Computed values

formula  symmetry  observed  method  result
tetragonal ScTiNi2Sn2  #115  -  r²SCAN  density ρ 6.82 g/cm³; decomposition energy ΔEd (compound minus competing phases) 15 meV/atom; atomization energy per atom 4.69 eV/atom; density of states at the Fermi level 0.84 per eV per atom
monoclinic Sr2V3O9  #9  -  r²SCAN  density ρ 4.23 g/cm³; decomposition energy ΔEd (compound minus competing phases) -3 meV/atom; atomization energy per atom 6.04 eV/atom
tetragonal Zr2Ni2In  #127  -  r²SCAN  density ρ 8.04 g/cm³; decomposition energy ΔEd (compound minus competing phases) -65 meV/atom; atomization energy per atom 5.15 eV/atom; density of states at the Fermi level 0.56 per eV per atom
tetragonal FeSn4  #123  -  r²SCAN  density ρ 7.29 g/cm³; decomposition energy ΔEd (compound minus competing phases) 136 meV/atom; atomization energy per atom 3.41 eV/atom; density of states at the Fermi level 0.35 per eV per atom
monoclinic Nb5C4  #12  -  r²SCAN  density ρ 7.66 g/cm³; atomization energy per atom 7.63 eV/atom; density of states at the Fermi level 0.30 per eV per atom
Ti3AlC2  P63/mmc  density = 4.21 g/cm³  r2SCAN+rVV10  density ρ 4.27 g/cm³; decomposition energy ΔEd (compound minus competing phases) -9 meV/atom; atomization energy per atom 6.55 eV/atom; density of states at the Fermi level 0.28 per eV per atom
orthorhombic Y3Se2S  #71  -  r2SCAN+rVV10  density ρ 5.55 g/cm³; decomposition energy ΔEd (compound minus competing phases) 13 meV/atom; atomization energy per atom 5.70 eV/atom; density of states at the Fermi level 0.45 per eV per atom
Ca3Al2O6  R-3  Ca3Al2O6 (cubic, Pa-3): density = 3.02 g/cm³  r2SCAN+rVV10  density ρ 3.02 g/cm³; decomposition energy ΔEd (compound minus competing phases) 65 meV/atom; atomization energy per atom 6.12 eV/atom